Calculated properties

We ran HSE06 with spin–orbit coupling on hole carriers in GaLaOSe2 [Pca21, no. 29] and found that its maximum S²σ/τ at room temperature is 3.3 ×10¹⁰ W/(m K² s), its maximum S²σ/τ at 600 K is 11 ×10¹⁰ W/(m K² s) and its maximum S²σ/τ at 900 K is 20 ×10¹⁰ W/(m K² s).
When lepidocrocite (FeO2H) [Cmc21, no. 36] (T = 300 K) is calculated with r2SCAN+U+rVV10, the third-order anharmonic force in classically sampled thermal configurations as a percent of the harmonic force is 19, the 4ph percentage of the scattering rate of heat-carrying modes is 7 and the coherences' conductivity κC as a percentage of total lattice thermal conductivity is 1.
When RuMo3Nb4 [Pmmm, no. 47] is calculated with DFT-r2SCAN, the λe-ph is 0.30, the partial λ of the lowest three phonon branches relative to λ_tot is 15 %, the Tc is 0.00 K, the anisotropic Tc is 0.00 K, the Sommerfeld constant γ including the electron-phonon factor (1 + λ) is 13 mJ/(K² mol of formula units) and the electronic density of states N(EF) for both spin directions is 0.52 per eV per atom.
When ZrMoP [P-62m] is calculated with DFT-r2SCAN, the electrical resistivity at 300 K is 53.0 μΩ·cm.
When Pd7ScSr2P3 [I-4m2, no. 119] is calculated with DFT-r2SCAN, the ρa(300 K) is 28 μΩ·cm and the ρc(300 K) is 220 μΩ·cm.
When MnBF5 [C2/c, no. 15] is calculated with DFT-HSE06, the electronic contribution to the dielectric constant is 1.90, the refractive index (RI) is 1.38, the refractive index anisotropy (Δn) is 0.035, the reflectivity below the band gap is 0.025 and the αe is 5.05 Å³ per formula unit.
When Au3NbTe4 [P-43m] is calculated with r2SCAN+rVV10, the enthalpy of formation is -0.24 eV/atom.
We ran DFT-r2SCAN on W3La2O12 [C2/c, no. 15] (T = 600 K) and found that its 50% thermal conductivity accumulation frequency is 41 1/cm and its 90% thermal conductivity accumulation frequency is 652 1/cm.
We ran r2SCAN with spin–orbit coupling on Pb8InRb5 [R-3m, no. 166] (remark: The undoped crystal's own electrons and holes change the coefficient by 10 μV/K or more up to 10¹⁹ per cm³ at 600 K and up to 10²⁰ at 900 K, and the second set's often at heavier doping and lower temperature too. Those values hang on the gap, and on giving electrons and holes the same relaxation time. r2SCAN usually makes a gap too narrow. HSE06 gives these bands a gap of 0.51 eV) and found that its intrinsic conductivity per unit relaxation time (σ/τ) at room temperature is 0.0027 ×10¹⁸ per Ω m s, its intrinsic conductivity per unit relaxation time (σ/τ) at T = 600 K is 0.33 ×10¹⁸ per Ω m s and its intrinsic conductivity per unit relaxation time (σ/τ) at T = 900 K is 1.9 ×10¹⁸ per Ω m s.
When hole carriers in Pt2Bi2O7 [Fd-3m, no. 227] is calculated with HSE06 with spin–orbit coupling, the S (600 K, doping 1e+18 cm⁻³) is 618 μV K⁻¹, the S (600 K, doping 1e+19 cm⁻³) is 421 μV K⁻¹, the S (600 K, doping 1e+20 cm⁻³) is 230 μV K⁻¹ and the S (600 K, doping 1e+21 cm⁻³) is 84 μV K⁻¹.
We ran r2SCAN+U on Cs2Mn(SO4)2·6H2O [P21/c, no. 14] and found that its cv at 298 K is 0.675 J g⁻¹ K⁻¹.
We ran r2SCAN+U on UMnO4 [Imma, no. 74] and found that its phonon free energy at 50 K is 57 meV/atom, its phonon free energy at 100 K is 55 meV/atom, its phonon free energy at 200 K is 44 meV/atom, its phonon free energy at 298 K is 25 meV/atom, its phonon free energy at 600 K is -73 meV/atom and its phonon free energy at 1000 K is -258 meV/atom.